First-principles data

When TiTaNb2Co8 in #115 is calculated with LDA (remark: doubtful), the largest atomic spin magnetic moment is 0.003 Bohr magnetons.

We ran r²SCAN+D3(BJ)-ATM on the (001) surface plane of In2VO5 in #63 (10.3 Å thin film) and found that its largest atomic spin magnetic moment is 0.783 Bohr magnetons.

When MnZnSnSe4 in Imma is calculated with HSE06, the largest atomic spin magnetic moment is 4.530 Bohr magnetons.

When the (001) surface of ZnVO3 in P-1 (19.9 Å film) is calculated with HSE06, the largest atomic spin magnetic moment is 0.802 Bohr magnetons.

When RbKMnF6 in F-43m is calculated with r²SCAN+rVV10, the largest atomic spin magnetic moment is 2.564 Bohr magnetons.

When a (010) slab of SrNiF4 (~7 Å thick, indexed on the ordered crystal's axes, outermost F replaced by H) is calculated with vdW-DF-cx, the largest atomic spin magnetic moment is 1.558 Bohr magnetons.

When EuMg2H6 in #123 is calculated with r²SCAN, the largest atomic spin magnetic moment is 6.779 Bohr magnetons.

When the (110) surface plane of VNbO4 in #12 (7.3 Å thin film) is calculated with r²SCAN, the largest atomic spin magnetic moment is 1.566 Bohr magnetons.